Relaxed structures from a DFT study of Mn substituting for Al at the coincidence interface of NiAl(110) with Ta-terminated WC-type TaN(0001)

They can include metastable forms and reference structures, such as a clean host or a free molecule. Learned potentials proposed many of the starting structures, and made any amorphous part.

A periodic cell (Al77MnN60Ni78Ta80, net moment 4.6 μB), relaxed in r2SCAN with the first 66 atoms held:
296
Lattice="-8.5906 8.0993 0 -5.7271 -12.149 0 -0.0582 0.4346 23.472" pbc="T T T"
Ni -6.718 -8.091 0.208
Ni -8.602 -3.862 0.227
Ni -9.191 -7.837 0.317
Ni -6.102 -4.305 0.259
Ni -3.56 -4.176 0.258
Ni -12.082 -3.805 0.308
Ni -11.728 -0.152 0.332
Ni -0.564 -0.095 0.284
Ni -8.913 0.208 0.302
Ni -9.167 4.173 0.252
Ni -5.968 4.305 0.345
Al -4.942 -9.923 0.364
Al -4.818 -6.424 0.356
Al -10.448 -5.653 0.384
Al -2.179 -2.166 0.442
Al -10.343 -2.115 0.378
Al -7.555 -1.764 0.414
Al -1.997 1.885 0.4
Al -10.459 2.085 0.374
Al -7.443 2.376 0.408
Al -7.668 6.096 0.378
Al -4.993 -2.033 0.492
Ni -3.462 -0.178 0.512
Ni -6.156 0.343 0.475
Al -4.598 2.141 0.517
Al -7.687 -6.005 0.758
N -4.347 -6.405 20.047
N -5.057 -9.253 20.054
N -7.192 -7.238 20.104
N -9.377 -5.212 20.108
N -6.496 -4.389 20.088
N -3.619 -3.574 20.053
N -11.529 -3.186 20.069
N -8.662 -2.391 20.101
N -5.774 -1.571 20.094
N -2.891 -0.736 20.09
N -10.801 -0.348 20.075
N -7.946 0.446 20.101
N -5.075 1.257 20.11
N -2.199 2.089 20.079
N -10.095 2.502 20.054
N -7.24 3.281 20.074
N -4.354 4.089 20.077
N -9.35 5.323 20.077
N -6.504 6.116 20.08
N -8.64 8.171 20.066
Ta -6.258 -10.439 21.516
Ta -8.389 -8.433 21.543
Ta -5.473 -7.631 21.539
Ta -10.57 -6.49 21.504
Ta -4.807 -4.744 21.475
Ta -12.706 -4.4 21.525
Ta -6.971 -2.798 21.55
Ta -4.045 -1.955 21.532
Ta -12.017 -1.556 21.528
Ta -1.183 -1.141 21.531
Ta -9.159 -0.771 21.541
Ta -11.3 1.288 21.519
Ta -8.502 2.066 21.524
Ta -5.632 2.887 21.543
Ta -10.563 4.123 21.522
Ta -7.689 4.861 21.549
Ta -7.681 -5.612 21.599
Ta -9.924 -3.611 21.555
Ta -6.274 0.002 21.598
Ta -3.388 0.92 21.597
Ni -3.381 -6.1 2.349
Ni -11.927 -1.97 2.342
Ni -6.304 -10.11 2.41
Al -4.818 -8.115 2.395
Ni -11.885 -5.936 2.376
Al -13.408 -3.988 2.358
Al -4.812 -4.049 2.413
Al -1.969 -4.038 2.373
Al -10.444 -3.92 2.403
Ni -8.964 -1.924 2.431
Al -1.958 -0.009 2.428
Al -10.434 0.057 2.375
Ni -9.018 2.127 2.374
Al -7.603 4.182 2.377
Ni -9.122 6.115 2.38
Al -7.7 -8.069 2.473
Ni -6.168 -6.069 2.54
Al -7.587 -3.964 2.472
Ni -3.463 -2.007 2.51
Ni -6.229 -1.928 2.543
Al -7.606 0.135 2.453
Al -4.809 0.072 2.52
Ni -6.15 2.146 2.492
Ni -3.34 2.054 2.527
Al -4.757 4.156 2.455
Ni -9.132 -5.986 2.582
Ni -11.939 -3.951 4.38
Ni -3.369 -3.962 4.421
Al -13.376 -1.958 4.392
Al -10.483 -1.954 4.414
Al -1.921 -1.969 4.443
Ni -11.91 0.05 4.387
Ni -0.494 0.049 4.415
Al -10.499 2.095 4.393
Ni -9.065 4.129 4.371
Al -7.63 6.147 4.405
Al -7.65 -10.063 4.486
Ni -9.1 -8.02 4.518
Ni -6.224 -8.032 4.458
Al -10.539 -5.99 4.52
Al -7.651 -6.011 4.526
Al -4.749 -6.024 4.468
Ni -9.061 -3.986 4.483
Ni -6.217 -4.012 4.497
Al -7.644 -1.955 4.529
Al -4.818 -1.956 4.538
Ni -3.368 0.048 4.51
Ni -9.049 0.079 4.464
Ni -6.23 0.088 4.547
Al -7.638 2.114 4.469
Al -4.781 2.095 4.534
Ni -6.196 4.111 4.453
Ni -6.198 -10.018 6.437
Al -4.748 -8.014 6.428
Ni -3.327 -5.964 6.444
Al -13.379 -3.969 6.403
Ni -11.933 -1.96 6.415
Al -10.507 0.072 6.437
Al -10.491 4.134 6.415
Ni -9.047 6.148 6.44
Al -7.641 -8.009 6.511
Ni -11.965 -5.984 6.51
Ni -6.198 -6.006 6.523
Al -10.52 -3.991 6.474
Al -7.653 -3.978 6.549
Al -4.804 -3.96 6.472
Ni -9.1 -1.969 6.509
Ni -3.329 -1.949 6.496
Al -1.91 0.086 6.457
Ni -9.095 2.107 6.452
Ni -3.344 2.115 6.524
Al -7.617 4.104 6.452
Ni -9.09 -6.006 6.575
Ni -6.239 -1.94 6.579
Al -7.667 0.076 6.571
Al -4.776 0.074 6.559
Ni -6.214 2.072 6.558
Al -4.797 4.121 6.551
Ni -12.033 -4.006 8.43
Ni -3.377 -3.931 8.386
Al -13.367 -1.929 8.439
Ni -11.914 0.053 8.434
Ni -0.485 0.13 8.405
Ni -9.035 4.131 8.377
Al -7.603 -9.974 8.519
Ni -6.131 -7.957 8.468
Al -4.734 -5.95 8.5
Al -10.548 -2.03 8.509
Al -1.845 -1.907 8.487
Ni -9.194 -0.013 8.535
Ni -3.246 0.11 8.531
Al -10.522 2.077 8.477
Al -7.665 6.111 8.53
Ni -9.035 -7.994 8.577
Al -10.569 -6.057 8.57
Al -7.616 -5.942 8.581
Ni -9.144 -4.014 8.566
Ni -6.166 -3.918 8.584
Al -7.695 -1.967 8.591
Al -4.727 -1.894 8.555
Ni -6.194 0.042 8.618
Mn -7.71 2.024 8.587
Al -4.743 2.087 8.589
Ni -6.247 4.064 8.585
Al -10.505 4.132 10.195
Al -13.582 -4.025 10.44
Ni -6.122 -9.771 10.48
Al -4.592 -7.95 10.46
Al -7.446 -7.756 10.55
Al -10.776 -4.212 10.507
Ni -12.015 -2.209 10.457
Al -1.839 0.268 10.54
Ni -5.979 -5.812 10.599
Ni -3.464 -5.77 10.62
Al -7.681 -4.02 10.576
Al -4.714 -3.614 10.572
Al -10.599 -0.133 10.554
Al -4.629 -0.107 10.582
Al -7.825 0.228 10.579
Al -7.681 3.697 10.587
Al -4.743 4.116 10.58
Ni -9.168 -5.961 10.7
Ni -9.171 -2.113 10.662
Ni -6.384 -1.775 10.651
Ni -2.886 -1.844 10.718
Ni -5.982 1.865 10.653
Ni -3.183 2.25 10.661
Ni -8.963 5.865 10.704
Ni -6.441 5.946 10.696
Ni -9.606 2.027 10.771
Ta -6.285 -10.526 12.83
Ta -11.989 -1.508 12.831
Ta -10.555 4.106 12.826
Ta -8.497 -8.457 12.909
Ta -5.631 -7.645 12.89
Ta -10.555 -6.406 12.899
Ta -7.682 -5.669 12.884
Ta -4.847 -4.873 12.922
Ta -12.637 -4.393 12.885
Ta -9.774 -3.564 12.893
Ta -6.978 -2.781 12.905
Ta -4.189 -1.996 12.873
Ta -1.245 -1.184 12.881
Ta -9.114 -0.719 12.905
Ta -6.277 0.061 12.9
Ta -3.429 0.854 12.888
Ta -11.254 1.281 12.878
Ta -8.328 2.088 12.886
Ta -5.569 2.914 12.915
Ta -7.668 4.967 12.948
N -5.078 -9.272 14.321
N -9.346 -5.206 14.35
N -3.65 -3.593 14.32
N -11.483 -3.165 14.331
N -2.934 -0.769 14.329
N -10.789 -0.342 14.342
N -2.222 2.068 14.335
N -10.056 2.479 14.319
N -9.358 5.328 14.338
N -8.64 8.148 14.329
N -7.239 -7.248 14.363
N -4.355 -6.441 14.351
N -6.504 -4.414 14.354
N -8.639 -2.36 14.359
N -5.798 -1.569 14.36
N -7.915 0.464 14.37
N -5.07 1.272 14.356
N -7.208 3.314 14.383
N -4.364 4.121 14.377
N -6.481 6.143 14.367
Ta -6.261 -10.478 15.749
Ta -11.987 -1.562 15.749
Ta -10.556 4.106 15.741
Ta -8.413 -8.454 15.779
Ta -5.548 -7.648 15.763
Ta -10.553 -6.415 15.785
Ta -7.695 -5.615 15.78
Ta -4.83 -4.808 15.768
Ta -12.7 -4.388 15.762
Ta -9.836 -3.581 15.772
Ta -6.977 -2.781 15.782
Ta -4.115 -1.972 15.764
Ta -1.253 -1.157 15.76
Ta -9.122 -0.749 15.778
Ta -6.26 0.057 15.785
Ta -3.399 0.861 15.773
Ta -11.27 1.272 15.758
Ta -8.407 2.087 15.775
Ta -5.545 2.894 15.789
Ta -7.693 4.923 15.786
N -5.067 -9.26 17.198
N -7.217 -7.233 17.221
N -4.352 -6.428 17.201
N -9.358 -5.207 17.224
N -6.505 -4.403 17.22
N -3.631 -3.585 17.199
N -11.508 -3.18 17.207
N -8.646 -2.374 17.223
N -5.782 -1.565 17.223
N -2.919 -0.751 17.213
N -10.795 -0.349 17.206
N -7.929 0.458 17.224
N -5.065 1.266 17.229
N -2.204 2.077 17.212
N -10.079 2.49 17.199
N -7.216 3.293 17.225
N -4.353 4.1 17.225
N -9.366 5.323 17.206
N -6.498 6.135 17.217
N -8.645 8.158 17.2
Ta -6.259 -10.467 18.642
Ta -5.544 -7.632 18.648
Ta -4.829 -4.797 18.637
Ta -12.704 -4.398 18.648
Ta -11.989 -1.561 18.644
Ta -11.273 1.276 18.641
Ta -10.555 4.115 18.637
Ta -8.408 -8.448 18.663
Ta -10.556 -6.428 18.659
Ta -7.693 -5.614 18.682
Ta -9.842 -3.592 18.665
Ta -6.981 -2.779 18.669
Ta -4.109 -1.959 18.656
Ta -1.246 -1.15 18.652
Ta -9.127 -0.759 18.663
Ta -6.26 0.051 18.68
Ta -3.396 0.868 18.673
Ta -8.413 2.076 18.657
Ta -5.547 2.88 18.67
Ta -7.695 4.916 18.659

A periodic cell (Al77MnN60Ni78Ta80, net moment 4.9 μB), relaxed in r2SCAN with the first 66 atoms held:
296
Lattice="-8.5906 8.0993 0 -5.7271 -12.149 0 -0.0582 0.4346 23.472" pbc="T T T"
Ni -6.718 -8.091 0.208
Ni -8.602 -3.862 0.227
Ni -9.191 -7.837 0.317
Ni -6.102 -4.305 0.259
Ni -3.56 -4.176 0.258
Ni -12.082 -3.805 0.308
Ni -11.728 -0.152 0.332
Ni -0.564 -0.095 0.284
Ni -8.913 0.208 0.302
Ni -9.167 4.173 0.252
Ni -5.968 4.305 0.345
Al -4.942 -9.923 0.364
Al -4.818 -6.424 0.356
Al -10.448 -5.653 0.384
Al -2.179 -2.166 0.442
Al -10.343 -2.115 0.378
Al -7.555 -1.764 0.414
Al -1.997 1.885 0.4
Al -10.459 2.085 0.374
Al -7.443 2.376 0.408
Al -7.668 6.096 0.378
Al -4.993 -2.033 0.492
Ni -3.462 -0.178 0.512
Ni -6.156 0.343 0.475
Al -4.598 2.141 0.517
Al -7.687 -6.005 0.758
N -4.347 -6.405 20.047
N -5.057 -9.253 20.054
N -7.192 -7.238 20.104
N -9.377 -5.212 20.108
N -6.496 -4.389 20.088
N -3.619 -3.574 20.053
N -11.529 -3.186 20.069
N -8.662 -2.391 20.101
N -5.774 -1.571 20.094
N -2.891 -0.736 20.09
N -10.801 -0.348 20.075
N -7.946 0.446 20.101
N -5.075 1.257 20.11
N -2.199 2.089 20.079
N -10.095 2.502 20.054
N -7.24 3.281 20.074
N -4.354 4.089 20.077
N -9.35 5.323 20.077
N -6.504 6.116 20.08
N -8.64 8.171 20.066
Ta -6.258 -10.439 21.516
Ta -8.389 -8.433 21.543
Ta -5.473 -7.631 21.539
Ta -10.57 -6.49 21.504
Ta -4.807 -4.744 21.475
Ta -12.706 -4.4 21.525
Ta -6.971 -2.798 21.55
Ta -4.045 -1.955 21.532
Ta -12.017 -1.556 21.528
Ta -1.183 -1.141 21.531
Ta -9.159 -0.771 21.541
Ta -11.3 1.288 21.519
Ta -8.502 2.066 21.524
Ta -5.632 2.887 21.543
Ta -10.563 4.123 21.522
Ta -7.689 4.861 21.549
Ta -7.681 -5.612 21.599
Ta -9.924 -3.611 21.555
Ta -6.274 0.002 21.598
Ta -3.388 0.92 21.597
Ni -3.378 -6.106 2.348
Ni -11.925 -1.975 2.341
Ni -6.303 -10.114 2.41
Al -4.815 -8.12 2.393
Ni -11.884 -5.941 2.374
Al -4.809 -4.055 2.411
Al -13.407 -3.993 2.357
Al -1.967 -4.043 2.373
Al -10.443 -3.926 2.401
Ni -8.962 -1.931 2.43
Al -1.957 -0.014 2.43
Al -10.432 0.05 2.373
Ni -9.016 2.12 2.378
Al -7.603 4.177 2.38
Ni -9.123 6.111 2.381
Al -7.702 -8.075 2.473
Ni -6.165 -6.076 2.535
Al -7.587 -3.971 2.47
Ni -3.46 -2.012 2.512
Ni -6.226 -1.936 2.542
Al -7.604 0.129 2.452
Al -4.808 0.067 2.521
Ni -3.341 2.047 2.529
Ni -6.152 2.141 2.498
Al -4.758 4.147 2.459
Ni -9.134 -5.995 2.579
Ni -11.935 -3.963 4.379
Ni -3.366 -3.975 4.423
Al -13.369 -1.972 4.391
Al -10.48 -1.97 4.414
Al -1.921 -1.98 4.449
Ni -11.904 0.035 4.384
Ni -0.492 0.04 4.418
Al -10.497 2.084 4.396
Ni -9.068 4.116 4.374
Al -7.634 6.137 4.4
Al -7.647 -10.075 4.488
Ni -9.101 -8.031 4.525
Ni -6.218 -8.046 4.451
Al -10.537 -6.003 4.517
Al -7.645 -6.026 4.518
Al -4.747 -6.038 4.463
Ni -9.061 -4.002 4.483
Ni -6.213 -4.025 4.489
Al -7.642 -1.97 4.525
Al -4.815 -1.967 4.539
Ni -3.368 0.039 4.515
Ni -9.051 0.065 4.458
Ni -6.226 0.076 4.543
Al -7.639 2.101 4.477
Al -4.78 2.086 4.541
Ni -6.198 4.102 4.464
Ni -6.181 -10.044 6.439
Al -4.739 -8.036 6.42
Ni -3.335 -5.979 6.44
Al -13.369 -3.989 6.406
Ni -11.92 -1.982 6.418
Al -10.505 0.055 6.436
Al -10.491 4.117 6.422
Ni -9.042 6.128 6.448
Al -7.627 -8.035 6.505
Ni -11.98 -6.009 6.482
Ni -6.194 -6.027 6.517
Al -10.513 -4.026 6.491
Al -7.651 -3.996 6.544
Al -4.808 -3.973 6.465
Ni -9.099 -1.986 6.505
Ni -3.332 -1.962 6.503
Al -7.67 0.048 6.545
Al -1.904 0.066 6.46
Ni -9.094 2.085 6.471
Ni -3.336 2.096 6.527
Al -7.624 4.089 6.454
Ni -9.071 -6.034 6.555
Ni -6.24 -1.952 6.58
Al -4.778 0.06 6.564
Ni -6.22 2.05 6.567
Al -4.802 4.106 6.575
Ni -12.024 -4.026 8.433
Ni -3.395 -3.945 8.381
Ni -11.91 0.043 8.427
Ni -0.472 0.097 8.409
Ni -9.035 4.073 8.4
Al -7.579 -10.012 8.517
Ni -6.104 -8.002 8.455
Al -4.751 -5.97 8.502
Al -13.327 -1.964 8.452
Al -10.538 -2.044 8.515
Al -1.84 -1.934 8.487
Ni -9.18 0.012 8.534
Ni -3.237 0.087 8.533
Al -10.558 2.065 8.478
Al -7.639 6.066 8.537
Ni -8.998 -8.052 8.569
Mn -10.564 -6.105 8.575
Al -7.621 -5.976 8.575
Ni -9.124 -4.02 8.571
Ni -6.172 -3.934 8.568
Al -7.697 -1.975 8.59
Al -4.739 -1.894 8.563
Ni -6.242 0.053 8.615
Al -7.716 2.002 8.553
Al -4.719 2.061 8.588
Ni -6.286 3.965 8.622
Al -10.547 4.114 10.198
Al -13.574 -4.071 10.438
Ni -6.082 -9.833 10.463
Al -4.588 -7.988 10.459
Al -7.407 -7.838 10.534
Al -10.747 -4.343 10.512
Ni -11.949 -2.304 10.513
Al -1.838 0.245 10.544
Ni -6.023 -5.84 10.595
Ni -3.505 -5.789 10.637
Al -7.663 -4.009 10.573
Al -4.747 -3.628 10.569
Ni -6.375 -1.765 10.649
Al -10.602 -0.158 10.553
Al -4.642 -0.078 10.579
Al -7.835 0.204 10.592
Ni -6.03 1.888 10.617
Al -7.731 3.695 10.604
Al -4.73 4.134 10.563
Ni -9.015 -6.013 10.702
Ni -9.166 -2.123 10.667
Ni -2.924 -1.853 10.699
Ni -3.19 2.229 10.656
Ni -9.016 5.852 10.693
Ni -6.508 5.897 10.732
Ni -9.628 2.015 10.767
Ta -6.29 -10.523 12.829
Ta -11.996 -1.501 12.84
Ta -10.554 4.106 12.828
Ta -8.501 -8.449 12.903
Ta -5.621 -7.639 12.891
Ta -10.554 -6.4 12.887
Ta -7.675 -5.66 12.889
Ta -4.844 -4.869 12.927
Ta -12.641 -4.387 12.888
Ta -9.783 -3.552 12.887
Ta -6.98 -2.774 12.907
Ta -4.191 -1.99 12.87
Ta -1.247 -1.183 12.882
Ta -9.119 -0.719 12.908
Ta -6.278 0.067 12.899
Ta -3.427 0.858 12.891
Ta -11.255 1.281 12.879
Ta -8.332 2.086 12.89
Ta -5.572 2.918 12.9
Ta -7.675 4.97 12.952
N -5.082 -9.27 14.325
N -9.347 -5.199 14.345
N -3.652 -3.591 14.321
N -11.485 -3.16 14.329
N -2.936 -0.768 14.33
N -10.791 -0.34 14.347
N -2.225 2.072 14.334
N -10.057 2.481 14.322
N -9.362 5.329 14.342
N -8.642 8.151 14.329
N -7.239 -7.245 14.363
N -4.355 -6.438 14.354
N -6.504 -4.408 14.357
N -8.641 -2.357 14.36
N -5.799 -1.564 14.36
N -7.916 0.466 14.372
N -5.071 1.277 14.353
N -7.209 3.315 14.38
N -4.366 4.127 14.368
N -6.481 6.145 14.364
Ta -6.264 -10.475 15.749
Ta -10.557 4.108 15.743
Ta -8.414 -8.451 15.776
Ta -5.55 -7.646 15.764
Ta -10.554 -6.412 15.78
Ta -7.696 -5.612 15.781
Ta -4.831 -4.805 15.77
Ta -12.701 -4.386 15.762
Ta -9.837 -3.579 15.771
Ta -6.977 -2.778 15.783
Ta -4.116 -1.969 15.764
Ta -11.989 -1.559 15.752
Ta -1.255 -1.155 15.761
Ta -9.123 -0.747 15.78
Ta -6.26 0.06 15.784
Ta -3.401 0.864 15.772
Ta -11.271 1.274 15.761
Ta -8.407 2.089 15.776
Ta -5.546 2.897 15.784
Ta -7.693 4.925 15.787
N -5.069 -9.259 17.199
N -7.218 -7.232 17.22
N -4.353 -6.426 17.202
N -9.359 -5.206 17.223
N -6.506 -4.4 17.221
N -3.632 -3.583 17.2
N -11.509 -3.179 17.207
N -8.647 -2.373 17.224
N -5.783 -1.563 17.223
N -2.92 -0.75 17.213
N -10.795 -0.348 17.208
N -7.929 0.46 17.225
N -5.066 1.268 17.227
N -2.205 2.079 17.212
N -10.08 2.492 17.2
N -7.215 3.295 17.224
N -4.354 4.102 17.222
N -9.367 5.325 17.206
N -6.498 6.137 17.216
N -8.646 8.16 17.201
Ta -6.26 -10.466 18.642
Ta -5.545 -7.631 18.648
Ta -4.83 -4.796 18.638
Ta -12.704 -4.398 18.648
Ta -11.989 -1.56 18.645
Ta -11.274 1.277 18.642
Ta -10.555 4.116 18.637
Ta -8.408 -8.447 18.662
Ta -10.557 -6.427 18.658
Ta -7.694 -5.613 18.682
Ta -9.843 -3.591 18.665
Ta -6.981 -2.777 18.669
Ta -4.109 -1.957 18.656
Ta -1.247 -1.149 18.652
Ta -9.127 -0.758 18.664
Ta -6.26 0.052 18.679
Ta -3.396 0.869 18.672
Ta -8.413 2.077 18.657
Ta -5.548 2.881 18.669
Ta -7.695 4.917 18.658

A periodic cell (Al77MnN60Ni78Ta80, net moment 4.3 μB), relaxed in r2SCAN with the first 66 atoms held:
296
Lattice="-8.5906 8.0993 0 -5.7271 -12.149 0 -0.0582 0.4346 23.472" pbc="T T T"
Ni -6.718 -8.091 0.208
Ni -8.602 -3.862 0.227
Ni -9.191 -7.837 0.317
Ni -6.102 -4.305 0.259
Ni -3.56 -4.176 0.258
Ni -12.082 -3.805 0.308
Ni -11.728 -0.152 0.332
Ni -0.564 -0.095 0.284
Ni -8.913 0.208 0.302
Ni -9.167 4.173 0.252
Ni -5.968 4.305 0.345
Al -4.942 -9.923 0.364
Al -4.818 -6.424 0.356
Al -10.448 -5.653 0.384
Al -2.179 -2.166 0.442
Al -10.343 -2.115 0.378
Al -7.555 -1.764 0.414
Al -1.997 1.885 0.4
Al -10.459 2.085 0.374
Al -7.443 2.376 0.408
Al -7.668 6.096 0.378
Al -4.993 -2.033 0.492
Ni -3.462 -0.178 0.512
Ni -6.156 0.343 0.475
Al -4.598 2.141 0.517
Al -7.687 -6.005 0.758
N -4.347 -6.405 20.047
N -5.057 -9.253 20.054
N -7.192 -7.238 20.104
N -9.377 -5.212 20.108
N -6.496 -4.389 20.088
N -3.619 -3.574 20.053
N -11.529 -3.186 20.069
N -8.662 -2.391 20.101
N -5.774 -1.571 20.094
N -2.891 -0.736 20.09
N -10.801 -0.348 20.075
N -7.946 0.446 20.101
N -5.075 1.257 20.11
N -2.199 2.089 20.079
N -10.095 2.502 20.054
N -7.24 3.281 20.074
N -4.354 4.089 20.077
N -9.35 5.323 20.077
N -6.504 6.116 20.08
N -8.64 8.171 20.066
Ta -6.258 -10.439 21.516
Ta -8.389 -8.433 21.543
Ta -5.473 -7.631 21.539
Ta -10.57 -6.49 21.504
Ta -4.807 -4.744 21.475
Ta -12.706 -4.4 21.525
Ta -6.971 -2.798 21.55
Ta -4.045 -1.955 21.532
Ta -12.017 -1.556 21.528
Ta -1.183 -1.141 21.531
Ta -9.159 -0.771 21.541
Ta -11.3 1.288 21.519
Ta -8.502 2.066 21.524
Ta -5.632 2.887 21.543
Ta -10.563 4.123 21.522
Ta -7.689 4.861 21.549
Ta -7.681 -5.612 21.599
Ta -9.924 -3.611 21.555
Ta -6.274 0.002 21.598
Ta -3.388 0.92 21.597
Ni -3.38 -6.098 2.35
Ni -11.927 -1.968 2.342
Ni -6.302 -10.105 2.409
Al -4.815 -8.112 2.397
Ni -11.883 -5.934 2.375
Al -13.408 -3.985 2.358
Al -4.808 -4.045 2.414
Al -1.97 -4.036 2.372
Al -10.443 -3.918 2.402
Ni -8.962 -1.921 2.43
Al -1.957 -0.004 2.429
Al -10.434 0.059 2.375
Ni -9.019 2.129 2.377
Al -7.603 4.185 2.374
Ni -9.125 6.119 2.379
Al -7.695 -8.063 2.475
Ni -6.164 -6.064 2.54
Al -7.582 -3.96 2.47
Ni -3.46 -2.002 2.512
Ni -6.223 -1.923 2.542
Al -7.604 0.139 2.451
Al -4.804 0.078 2.519
Ni -6.148 2.15 2.492
Ni -3.335 2.061 2.525
Al -4.751 4.16 2.451
Ni -9.127 -5.98 2.583
Ni -3.365 -3.956 4.426
Ni -11.938 -3.945 4.381
Al -13.374 -1.951 4.394
Al -1.921 -1.961 4.446
Al -10.482 -1.947 4.412
Ni -11.908 0.056 4.391
Ni -0.493 0.054 4.417
Al -10.495 2.101 4.398
Ni -9.067 4.136 4.366
Ni -6.19 4.12 4.436
Al -7.629 6.156 4.399
Al -7.647 -10.054 4.487
Ni -9.094 -8.011 4.517
Ni -6.22 -8.023 4.461
Al -10.534 -5.981 4.519
Al -7.645 -6.002 4.526
Al -4.746 -6.017 4.469
Ni -9.056 -3.978 4.479
Ni -6.209 -4.006 4.498
Al -7.638 -1.949 4.523
Al -4.813 -1.948 4.54
Ni -9.048 0.084 4.46
Ni -6.222 0.098 4.541
Ni -3.366 0.058 4.513
Al -7.636 2.121 4.47
Al -4.775 2.104 4.533
Ni -6.198 -10.007 6.443
Al -4.745 -8.002 6.434
Ni -3.326 -5.953 6.444
Al -13.376 -3.955 6.404
Ni -11.928 -1.944 6.418
Al -10.498 0.087 6.44
Al -10.487 4.145 6.418
Al -7.61 4.128 6.418
Ni -9.04 6.16 6.439
Al -7.639 -7.996 6.517
Ni -11.961 -5.967 6.508
Ni -6.194 -5.994 6.524
Al -10.514 -3.976 6.469
Al -7.646 -3.966 6.547
Al -4.798 -3.946 6.482
Ni -9.09 -1.957 6.5
Ni -3.331 -1.935 6.502
Al -7.661 0.081 6.55
Al -1.907 0.097 6.46
Ni -9.078 2.118 6.473
Ni -3.338 2.125 6.526
Al -4.79 4.133 6.542
Ni -9.085 -5.992 6.573
Ni -6.236 -1.928 6.578
Al -4.777 0.088 6.564
Ni -6.214 2.084 6.559
Ni -12.025 -3.979 8.421
Ni -3.362 -3.908 8.405
Al -13.367 -1.907 8.44
Ni -11.902 0.074 8.439
Ni -0.479 0.133 8.408
Ni -9.004 4.129 8.352
Al -7.593 -9.958 8.528
Ni -6.129 -7.935 8.477
Al -4.733 -5.929 8.502
Al -10.53 -1.998 8.496
Al -1.841 -1.895 8.48
Ni -9.161 0.05 8.536
Ni -3.242 0.126 8.536
Al -10.532 2.105 8.479
Ni -6.249 4.068 8.538
Al -7.652 6.12 8.538
Ni -9.043 -7.978 8.588
Al -10.567 -6.038 8.564
Al -7.617 -5.926 8.581
Ni -9.135 -3.99 8.559
Ni -6.165 -3.898 8.591
Al -7.692 -1.947 8.589
Al -4.732 -1.872 8.559
Ni -6.229 0.08 8.618
Al -7.689 2.056 8.57
Al -4.728 2.102 8.588
Al -10.439 4.158 10.197
Al -13.564 -3.969 10.435
Ni -11.995 -2.166 10.433
Ni -6.115 -9.738 10.5
Al -4.58 -7.919 10.467
Al -10.766 -4.174 10.489
Al -1.83 0.28 10.546
Al -7.455 -7.732 10.554
Ni -5.97 -5.798 10.603
Ni -3.445 -5.741 10.605
Al -7.685 -4.019 10.576
Al -4.698 -3.605 10.574
Ni -6.377 -1.768 10.649
Al -10.587 -0.119 10.552
Al -4.638 -0.082 10.581
Al -7.821 0.229 10.594
Ni -6.009 1.88 10.637
Mn -7.681 3.731 10.608
Al -4.788 4.119 10.576
Ni -9.199 -5.952 10.698
Ni -9.163 -2.103 10.662
Ni -2.895 -1.83 10.703
Ni -3.19 2.261 10.658
Ni -8.958 5.952 10.694
Ni -6.43 5.988 10.705
Ni -9.603 2.027 10.785
Ta -6.289 -10.524 12.837
Ta -11.994 -1.509 12.825
Ta -10.557 4.102 12.822
Ta -8.501 -8.461 12.908
Ta -5.64 -7.649 12.892
Ta -10.559 -6.411 12.899
Ta -7.688 -5.67 12.882
Ta -4.849 -4.874 12.92
Ta -12.64 -4.396 12.884
Ta -9.776 -3.567 12.892
Ta -6.979 -2.78 12.904
Ta -4.19 -1.996 12.873
Ta -1.251 -1.184 12.885
Ta -9.119 -0.72 12.906
Ta -6.278 0.059 12.905
Ta -3.428 0.853 12.892
Ta -11.262 1.281 12.879
Ta -8.336 2.083 12.895
Ta -5.566 2.905 12.916
Ta -7.67 4.964 12.932
N -5.081 -9.273 14.322
N -9.349 -5.208 14.349
N -3.655 -3.595 14.321
N -11.486 -3.167 14.329
N -2.935 -0.771 14.332
N -10.794 -0.344 14.341
N -2.223 2.067 14.338
N -10.06 2.478 14.322
N -9.361 5.326 14.339
N -8.643 8.146 14.331
N -7.242 -7.249 14.363
N -4.359 -6.442 14.351
N -6.508 -4.415 14.352
N -8.641 -2.361 14.359
N -5.799 -1.571 14.362
N -7.917 0.462 14.375
N -5.071 1.268 14.36
N -7.21 3.312 14.38
N -4.367 4.118 14.379
N -6.485 6.141 14.366
Ta -11.989 -1.563 15.748
Ta -10.558 4.105 15.741
Ta -6.263 -10.479 15.751
Ta -8.415 -8.455 15.78
Ta -5.551 -7.649 15.763
Ta -10.555 -6.417 15.784
Ta -7.697 -5.616 15.78
Ta -4.833 -4.809 15.768
Ta -12.702 -4.389 15.761
Ta -9.839 -3.583 15.771
Ta -6.979 -2.782 15.782
Ta -4.117 -1.973 15.765
Ta -1.255 -1.159 15.761
Ta -9.124 -0.75 15.779
Ta -6.262 0.055 15.787
Ta -3.401 0.86 15.775
Ta -11.273 1.27 15.759
Ta -8.409 2.085 15.777
Ta -5.547 2.892 15.79
Ta -7.695 4.921 15.783
N -5.068 -9.261 17.198
N -7.219 -7.234 17.221
N -4.354 -6.428 17.201
N -9.36 -5.208 17.224
N -6.507 -4.403 17.22
N -3.633 -3.586 17.199
N -11.51 -3.181 17.206
N -8.648 -2.375 17.223
N -5.784 -1.566 17.224
N -2.92 -0.753 17.214
N -10.796 -0.35 17.206
N -7.93 0.457 17.225
N -5.067 1.265 17.23
N -2.205 2.076 17.214
N -10.082 2.489 17.2
N -7.217 3.293 17.224
N -4.354 4.1 17.226
N -9.367 5.322 17.205
N -6.5 6.134 17.216
N -8.646 8.157 17.201
Ta -6.26 -10.468 18.643
Ta -5.545 -7.632 18.648
Ta -4.83 -4.797 18.637
Ta -12.705 -4.399 18.648
Ta -11.989 -1.561 18.643
Ta -11.274 1.276 18.641
Ta -10.555 4.114 18.637
Ta -8.408 -8.449 18.664
Ta -10.557 -6.428 18.659
Ta -7.694 -5.614 18.682
Ta -9.843 -3.592 18.665
Ta -6.981 -2.779 18.669
Ta -4.11 -1.959 18.657
Ta -1.247 -1.151 18.652
Ta -9.128 -0.759 18.664
Ta -6.261 0.05 18.68
Ta -3.396 0.867 18.674
Ta -8.414 2.075 18.657
Ta -5.548 2.88 18.671
Ta -7.696 4.915 18.658
